First-principles data

Q: What does DFT-r2SCAN give for a small electron polaron in double perovskite Ba2CaTeO6?
A: The polaron binding energy is 0.78 eV, the Ec − Et is 2.32 eV and the distortion energy E_dist is 1.54 eV.

Task: estimate the r2SCAN+rVV10 result for a small electron polaron in HgCd2S3 (Cmc2_1) (remark: no self-trapped carrier was found).
Answer: polaron binding energy 0.00 eV

Q: What does DFT-r2SCAN give for hole self-trapping in triclinic SmBO3?
A: The polaron binding energy is 1.06 eV, the energy level above the valence band maximum is 2.78 eV and the distortion energy E_dist is 1.72 eV.

Task: estimate the DFT-r2SCAN result for a self-trapped hole in MgZn3S4 (I-42m) (remark: no self-trapped carrier was found).
Answer: polaron binding energy 0.00 eV

Task: estimate the DFT-r2SCAN result for a small electron polaron in Fr3Lu(PO4)2 (P-3m1).
Answer: polaron binding energy 0.01 eV, Ec − Et 2.15 eV and distortion energy E_dist 2.14 eV

Q: What does DFT-r2SCAN give for a self-trapped hole in Be2Si2As3P (C2) (remark: no self-trapped carrier was found)?
A: The polaron binding energy is 0.00 eV.

Task: estimate the DFT-r2SCAN result for hole self-trapping in Th2S5 (Pbcn) (remark: no self-trapped carrier was found).
Answer: polaron binding energy 0.00 eV

Q: What does r2SCAN+rVV10 give for hole self-trapping in ordered CdTe0.25Se0.75 (R3m) (remark: no self-trapped carrier was found)?
A: The polaron binding energy is 0.00 eV.

Task: estimate the r2SCAN+rVV10 result for a self-trapped hole in CuHg2AlSe4 (I-4) (remark: no self-trapped carrier was found).
Answer: polaron binding energy 0.00 eV

Q: What does DFT-r2SCAN give for hole self-trapping in chalcopyrite CuBSe2 (remark: no self-trapped carrier was found)?
A: The polaron binding energy is 0.00 eV.

Q: What does DFT-r2SCAN give for a self-trapped hole in Ag2ZnSnS4 (I-4) (remark: no self-trapped carrier was found)?
A: The polaron binding energy is 0.00 eV.

Task: estimate the DFT-r2SCAN result for a small electron polaron in wurtzite-stannite Cu2ZnGeS4 (Pmn2_1) (remark: no self-trapped carrier was found).
Answer: polaron binding energy 0.00 eV